r2SCAN on HSE06 geometries predicts that the complex formed by gallium replacing hafnium and fluorine replacing oxygen in HfZrO4 (Pc, monoclinic) (polar orthorhombic phase, Hf and Zr in alternate (001) planes, charge +1, spin 1/2, on the O site with 2 Hf and 1 Zr at a mean 2.11 Å, about C1 symmetry, nucleus: O with 1 Ga at 2.02 Å, 1 Zr at 2.37 Å and 1 Hf at 2.40 Å, with the most spin) (remark: a lower, rearranged state exists) has a quadrupole coupling eQVzz/h of ¹⁷O of -12.3 MHz and a net spin on the atom (in its Voronoi cell) of 0.803 electrons. r2SCAN on HSE06 geometries gives W on Zr's site in monoclinic ZrO2 (P21/c) (charge -1, spin 3/2, about C1 symmetry, nucleus: O with 3 Zr at 2.09 to 2.16 Å, 2.76 Å from the atom with the most spin) a quadrupole coupling eQVzz/h of ¹⁷O of 1.41 MHz and a net spin on the atom (in its Voronoi cell) of 0.055 electrons. r2SCAN on HSE06 geometries gives the complex formed by a vacancy on the oxygen sublattice and yttrium replacing aluminum in sapphire (Al2O3) (charge -1, spin 1/2, about C1 symmetry, nucleus: O with 3 Al at 1.80 to 1.92 Å and 1 Y at 2.27 Å, 2.27 Å from the atom with the most spin) a quadrupole coupling eQVzz/h of ¹⁷O of 2.81 MHz and a net spin on the atom (in its Voronoi cell) of 0.042 electrons. r2SCAN on HSE06 geometries gives Si on Hf's site next to Ti on Hf's site in monoclinic HfO2 (P21/c) (charge -1, spin 1/2, about C1 symmetry, nucleus: O with 1 Si at 1.65 Å, 1 Ti at 2.02 Å and 1 Hf at 2.08 Å, 2.02 Å from the atom with the most spin) a quadrupole coupling eQVzz/h of ¹⁷O of 1.81 MHz and a net spin on the atom (in its Voronoi cell) of 0.005 electrons.